Pca2_1 ZrO$_2$ (110) slab in vacuum (8 cation layers), polarization axis c, -3% applied biaxial strain, adsorbate-free / LDA on r²SCAN+rVV10 geometries (remark: not checked against measurements; it may have no barrier to the lower form; only metastable) / γ$_{surf}$ (mean of both faces, relative to the equally strained crystal): 1.93 J/m2 / energy with respect to strain-free monoclinic bulk (P21/c): 595.1 meV per cation / magnitude of the vacuum-level offset between the two faces: 0.80 eV
anatase TiO$_2$, Al–vacancy complex (Al$_\text{Ti}$–V$_\text{O}$), q = +1 / DFT (r2SCAN) (remark: HSE06 may give another structure) / Bader charge of one Ti atom 3.2 Å from the defect center (lower value of the 2 types at that distance): 2.27 e / Bader charge on a single Ti atom at 3.2 Å from the defect centre, the higher of 2 distinct values there: 2.33 e / Bader partial charge q on one titanium atom lying 3.3 Å from the defect center: 2.33 e / mean QTAIM charge q(O) of 4 atoms 3.5 Å from the centre of the defect: -1.17 e / Bader partial charge q on one titanium atom lying 3.5 Å from the defect center: 2.32 e / Bader partial charge q on one oxygen atom lying 4.9 Å from the defect center: -1.15 e
OH-terminated m-HfO$_2$(001) (7.6 bridging OH nm⁻²), O atom (in ClMoO2; bonded to Mo, and to Hf of the surface) of the adsorbed product of the step O-H* + MoO2Cl2 → O-MoO2Cl* + HCl, coverage 0.95 × 10¹⁴ cm⁻² / r²SCAN on r²SCAN+rVV10 geometries (remark: the product may have lower forms) / O Bader charge (ground state): -0.94 e / Bader charge of O with the core hole (hole charge included): -0.63 e / Bader electron gain ΔN of the adsorbate in response to core ionization (overestimates the transferred charge): 0.36
gas-phase reaction ZnMe(OSiMe3) → ZnMe + OSiMe3 / PBE0-D3(BJ) (remark: not checked against measurements) / bond dissociation enthalpy at 298 K: 427.2 kJ/mol / entropy change of the reaction at 298 K and 1 bar: 145 J/(mol K)
gaseous AlCl3(C2H4), name: trichloro(ethylene)aluminium / ωB97M-V//ωB97X-D3(BJ) (remark: DFT may falsely share the charge between the ion's pieces) / ΔE for relaxation of the cation from the neutral geometry to a weakly bound fragment complex: -1.08 eV
chlorine-passivated Si(100)-2×1 surface with a single Cl on every dimer atom, Cl atom (in CH3AlCl; bonded to Al) of reacted AlMe2Cl (split into CH3AlCl2 (with Cl from the slab, with no bond to the surface) and CH3 (on Si)), coverage 0.85 × 10¹⁴ cm⁻² / r²SCAN ΔSCF on r²SCAN+rVV10 geometries (remark: its lab check passed, but had no case like this; other products may be lower) / Cl 2p3/2 core-electron binding energy (CEBE) from the adsorbate-free substrate's vacuum level on a scale anchored to one measured line: 204.71 eV
bare (001) surface of C54-TiSi$_2$, O atom (bonded to Si and Ti of the surface; one of 2 alike) of reacted O3 (split into 3 × O (on Si and Ti)), coverage 0.64 × 10¹⁴ cm⁻² / RPBE ΔSCF on r²SCAN+rVV10 geometries (remark: its lab check passed, but had no case like this; the thin slab distorts; the surface is metastable, as it has a lower form; other products may be lower) / O 1s core-level binding energy (CLBE, Fermi-level reference, aligned to one measured peak): 530.17 eV
Ta [Im$\bar{3}$m], Mo on a lattice site / PBEsol on r²SCAN geometries (remark: not checked against measurements) / dissolution energy of Mo, referenced to bulk Mo: -0.32 eV
H at an interstitial site in amorphous In-Ga-Zn oxide (In:Ga:Zn = 2:1:2 at. ratio) / HSE06 (relaxed in HSE06) (remark: a learned potential made the glass; not checked against measurements; the RPA puts such levels lower in energy) / s.d. across samples of the charge transition level (CTL) for +1/-1 (each charge at its own lowest-energy site, hydride-only data for charge -1): 0.06 eV
the gas-phase dissociative ionization e⁻ + GaBr3(SMe2) → GaBr3 + Me2S⁺ + 2 e⁻ / r²SCAN-D4//ωB97X-D3(BJ) (remark: not checked against measurements) / thermochemical threshold at 0 K: 9.52 eV
amorphous SiO2 with 4.1 F per nm², etch step (*O)SiF3 + CHF3(g) → *OCHF2 + SiF4(g) (CHF3 breaking the last Si-O back bond; once the site has reacted with 1 HF), at the Si that starts bonded to F at 1.56, F at 1.57, F at 1.57 and O at 1.61 Å, whose 1.61 Å bond breaks, 1.45 nm² cell / r²SCAN+rVV10 (remark: one patch of a glass that a learned potential made; one site of one small amorphous model; the surface is metastable, as it has a lower form; charges from the smooth valence density) / AIM atomic charge of the reacting O at the TS geometry: -1.55 e / AIM atomic charge of the reacting Si at the TS geometry: 3.30 e / AIM atomic charge of the reacting C at the TS geometry: 1.67 e / AIM atomic charge of the reacting F at the TS geometry: -0.84 e
a shorted capacitor of wurtzite AlN (0001) between Ir(001) electrodes, 8 cation planes thick, fcc Ir strained to fit the film, abrupt single-domain model / LDA on r²SCAN+rVV10 geometries (remark: the same calculation in HSE06 missed its lab check) / E$_C$ − E$_F$ at the interface that the polarisation points away from: 2.73 eV / n-type Schottky barrier with polarisation pointing towards the interface: 3.20 eV / hole barrier Φ$_h$ at the interface with negative bound polarization charge: 1.61 eV / hole barrier height for polarization directed toward the interface: 1.14 eV
reaction acac* → CH3C(CH)O* + CH3CO* on Si-terminated CoSi2(111), acac: acetylacetonate / harmonic transition-state theory on optB88-vdW//rev-vdW-DF2 (remark: the same calculation in rev-vdW-DF2 missed its lab check on barriers) / log10 of the forward rate coefficient in s⁻¹ at 200 °C: 4.3 / log10 of the forward rate coefficient in s⁻¹ at 300 °C: 5.5 / log10 of the forward rate coefficient in s⁻¹ at 400 °C: 6.4 / log10(k$_{rev}$/s⁻¹) at 300 °C, per site at unit coverages: 3.0
N(CH$_3$)$_3$ adlayer on the Al-terminated RuAl (100) facet, surface cell area 1.07 nm² / RPBE//rev-vdW-DF2 (remark: not checked against measurements) / mean adsorption energy per adsorbate at 0.9 per nm² (negative values mean binding): -0.18 eV / mean adsorption energy per adsorbate at 1.9 per nm² (negative values mean binding): -0.08 eV / mean adsorption energy per adsorbate at 2.8 per nm² (negative values mean binding): 0.00 eV
P42/nmc tetragonal HfO$_2$, Ba on 6.25% of cation sites, compensating O vacancies on 3.12% of O sites, stress-free, Hf$_{30}$Ba$_2$O$_{62}$ SQS supercell, one configuration / r²SCAN+rVV10 (remark: not checked against measurements; the tetragonal cell is distorted, and is tetragonal only on average) / isotropic aggregate bulk modulus, (K$_V$ + K$_R$)/2: 211 GPa / arithmetic mean of the Voigt and Reuss shear moduli: 85 GPa
F/W(110) with 21.2 F atoms nm⁻² adsorbed on the originally clean surface, reaction F(g) → F(surface), 0.85 nm² surface cell / rev-vdW-DF2//r²SCAN+rVV10 (remark: r2SCAN+rVV10 missed its lab check; a rebuilt layer, which a real surface needn't reach) / average ΔE of reaction over the coverage range from zero to the present coverage: -4.81 eV
the reaction AlF2* → AlF* + F* on Al-terminated Al3Ta(110) / rev-vdW-DF2 / length of the breaking Al-F bond in the transition state: 2.39 Å / ν‡ (magnitude of the imaginary frequency, fixed slab): 114 1/cm / net charge on the adsorbate at the saddle point (Bader partitioning): -0.75 e / zero-point energy correction to the forward activation energy: -0.03 eV
β-Si$_3$N$_4$(0001) surface with 6.0 NH$_2$ and 6.0 NH groups per nm², Si atom (in H2ISi; bonded to 2 H and I, and to N of the surface) of the adsorbed product of the step N-H* + SiH2I2 → N-SiH2I* + HI, coverage 0.67 × 10¹⁴ cm⁻² / r²SCAN+rVV10 (remark: the product may have lower forms) / bond distance R(Si–H): 1.48 Å / bond distance R(Si–I): 2.50 Å / length of the Si-N bond to the substrate: 1.68 Å / height relative to the topmost heavy atom of the surface before adsorption: 1.6 Å
an isolated pair of neutral Br and Au atoms, lowest electronic state found, head-on collision, by centre-of-mass energy / scalar-relativistic CCSD(T) (remark: not checked against measurements) / r$_{min}$(E = 1 eV): 1.859 Å / r$_{min}$(E = 3 eV): 1.783 Å / r$_{min}$(E = 10 eV): 1.629 Å / r$_{min}$(E = 30 eV): 1.427 Å / r$_{min}$(E = 100 eV): 1.173 Å / r$_{min}$(E = 300 eV): 0.943 Å
breaking of the Si–O bond by aqueous HF in a Si(OSiH$_3$)$_2$(NH$_2$)-OSiH$_3$ cluster representing silicon oxynitride, 3 additional explicit water molecules, 1 M etchant, associative mechanism / r²SCAN-D4/SMD//B3LYP-D4 (remark: this method missed its lab check) / free energy of the pre-reaction complex with respect to the isolated reactants at 25 °C: 16.4 kJ/mol / relative Gibbs energy of TS1 (Si-F formation, 25 °C, separated reactants taken as zero): 23.9 kJ/mol / ΔG(INT1, adduct) at 25 °C relative to separated reactants: -29.1 kJ/mol / free energy of the second transition state (formation of the Si–O bond) relative to the isolated reactants at 25 °C: -5.6 kJ/mol / ΔG(IM2) relative to isolated reactants (adduct, T = 25 °C): -19.2 kJ/mol / TS3 Gibbs energy vs. free reactants (3 H transfers, 25 °C): 1.8 kJ/mol
wurtzite AlN [P63mc], interstitial C, charge -2, Cs symmetry, local vibrational mode: the 2nd highest of 2 / DFT (r2SCAN) (remark: may lie within the host's longitudinal optical band) / vibrational frequency in the harmonic approximation: 917 1/cm
GaAs, Ba replacing Ga / r²SCAN with HSE06 band edges (remark: this method missed its lab check) / maximum stable charge state: 1 e / q$_{min}$ (lowest stable charge state): -1 e
the reaction SiHCl3* → SiCl3* + H* on Ru(0001) / r²SCAN+rVV10//rev-vdW-DF2 (remark: not checked against measurements) / reaction energy for separately adsorbed reactants and products: -2.19 eV
anti-CdI2-type Ti$_2$O, after r2SCAN structural relaxation / r²SCAN + Boltzmann transport with a constant mean free path (remark: this method missed its lab check; a component's sign depends on the scattering that is assumed) / initial slope dρ_H/dB of the ordinary Hall resistivity for B ∥ a at 295 K (negative if electron-like): -3.88 ×10⁻¹⁰ m³/C / weak-field ordinary Hall constant at 295 K for a c-axis field (positive if hole-like): 0.183 ×10⁻¹⁰ m³/C / direction-averaged ordinary low-field Hall coefficient R$_H$ at 295 K (negative for electrons): -2.52 ×10⁻¹⁰ m³/C